Calculated properties

| Compound | Symmetry | Functional | Formation energy [eV/atom] |
|---|---|---|---|
| Al36IrB11N48 | P1 | DFT-r2SCAN | -1.3 |
| LaTiSbO6 | P2/m | DFT-r2SCAN | -2.8 |
| Sr2AlAsO6 | Fm-3m | DFT-r2SCAN | -2.7 |
| Pr3IrTe2 | C2/m | DFT-r2SCAN | -1.4 |
| Sc6O5F8 | Cm | r²SCAN+rVV10 | -4.0 |
| YScSb | P4/nmm | DFT-r2SCAN | -1.0 |
| Ca3Al2Ge2 | Immm | DFT-r2SCAN | -0.6 |
| Ba2AlSbS2 | Pnma | DFT-HSE06 | -1.6 |